{"formula": "Mg3Sc5", "sg": "#65", "xc": "r2SCAN", "first-neighbor distance r(Sc–Mg) [Å]": 3.12, "shortest Sc–Sc bond length [Å]": 3.15}
{"formula": "PbRbClF2", "sg": "#63", "xc": "r²SCAN shifted to the HSE06 gap", "direct-transition absorption onset at α = 1 × 10⁴ cm⁻¹ [eV]": 5.63, "calculated onset energy in excess of the band gap Eg [eV]": 0.15, "direct-transition absorption onset at α = 10 × 10⁴ cm⁻¹ [eV]": 5.77, "coefficient of direct absorption for 589 nm light [per μm]": 0.00, "ideal solar conversion efficiency of a 0.5 micron thick PV cell without phonon-assisted absorption [%]": 0.0}
{"formula": "Mn3O6H", "sg": "#8", "xc": "r²SCAN+U", "mean Mn Bader volume [Å^3]": 7.1, "mean O Bader volume [Å^3]": 11.7, "mean H Bader volume [Å^3]": 1.5}
{"formula": "TlTmS2O8", "sg": "#12", "xc": "r2SCAN", "Vzz(Tl) [×10²¹ V/m²]": -3.32, "Tl-site field-gradient asymmetry parameter": 0.01, "Vzz(S) [×10²¹ V/m²]": -3.05, "S-site field-gradient asymmetry parameter": 0.11, "size of the S NMR quadrupolar coupling CQ [MHz]": 5.11, "highest S NQR frequency [MHz]": 2.56}
{"formula": "Sn2Mn2Sc", "sg": "#139", "xc": "r2SCAN", "Sc 3d partial density of states at the Fermi level per eV per Sc atom": 0.65, "Mn 3d partial density of states at the Fermi level per eV per Mn atom": 0.60, "Sn 5s partial density of states at the Fermi level per eV per Sn atom": 0.016, "Sn 5p partial density of states at the Fermi level per eV per Sn atom": 0.13}
{"formula": "Sr2GeS4", "sg": "#62", "xc": "HSE06", "calculated band-gap energy [eV]": 3.73}
{"formula": "Be2B24C", "sg": "#21", "xc": "r2SCAN", "E above hull [meV/atom]": 0.0, "cohesive energy Ec [eV/atom]": 6.20, "volumetric mass density [g/cc]": 2.50}
{"formula": "PtSr2Ge3", "sg": "#25", "xc": "r2SCAN", "electronic DOS at the Fermi energy [per eV per atom]": 0.34}
{"formula": "V2Zn2BaO8", "sg": "#147", "xc": "r2SCAN", "size of the Zn NMR quadrupolar coupling CQ [MHz]": 4.63, "highest Zn NQR frequency [MHz]": 1.39, "Vzz(V) [×10²¹ V/m²]": -1.44, "V-site field-gradient asymmetry parameter": 0.00, "size of the V NMR quadrupolar coupling CQ [MHz]": 1.80, "highest V NQR frequency [MHz]": 0.387}
{"formula": "UCs2O2Cl4", "sg": "#12", "xc": "r²SCAN+rVV10", "stiffness matrix element C44 [GPa]": 4.2, "stiffness matrix element C55 [GPa]": 11.1, "stiffness matrix element C66 [GPa]": 9.5, "stiffness matrix element C15 [GPa]": -2.4, "stiffness matrix element C25 [GPa]": -2.6, "stiffness matrix element C35 [GPa]": 0.7}
{"formula": "C4H8Cl4O2Te", "sg": "#63", "xc": "r²SCAN+rVV10", "average Bader charge of C [e]": 0.45, "average Bader charge of H [e]": 0.07, "average Bader charge of O [e]": -1.10, "average Bader charge of Te [e]": 1.94, "average Bader charge of Cl [e]": -0.51}
{"formula": "Cs2Cu3AcF12", "sg": "R-3m", "xc": "r2SCAN", "saturation magnetisation μ_0M_s [T]": 0.16, "spin polarization at EF [%]": -100}